[r²SCAN+rVV10] Np2ScNa3Se6 in C2/m: energy above the convex hull = 14 meV per atom, cohesive energy = 4.56 eV per atom, mass density = 5.81 g/cm³, E_form (SOC) = -1.725 eV per atom
[r2SCAN] La2Zn5Ge3 in Ibam: reflectance dip wavelength = 480 nm, dip reflectance = 54 %
[r²SCAN+U+rVV10] NiKBr3 in P63/mmc: m*_DOS (electrons) = 9.4 mₑ, effective density of states in the conduction band at room temperature = 7.2e+20 cm^-3, splitting between the lowest CB and the next like-spin CB = 0.00 eV, hole mass = 2.1 mₑ, density-of-states mass m_d* for holes = 6.4 mₑ, hole effective density of states (Nv) at room temperature = 4.1e+20 cm^-3
[r2SCAN] Ti2ZrSb3 in Pmc21: mean Bader effective charge Q_B of Zr = 1.41 e, mean Bader effective charge Q_B of Ti = 1.20 e, mean Bader effective charge Q_B of Sb = -1.27 e